Simulation summary

r2SCAN ΔSCF on r2SCAN+rVV10 geometries gives a surface Zr atom (bonded to 6 O, and to F of the adsorbate; 1.1 Å below the adsorbate-free surface's top heavy atom; one of 3 alike) beside intact adsorbed WF6 on pristine (-111) facet of m-ZrO2 (surface concentration Γ = 0.75 nm⁻²) (remark: its lab check passed, but had no case like this; its calibration, in a metal, may not carry over; at best metastable, as a reacted form is lower; less sure for a transition metal in a compound) a Zr 3d5/2 core-level binding energy (CLBE, from the surface's pre-adsorption vacuum level, aligned to one measured peak) of 186.95 eV.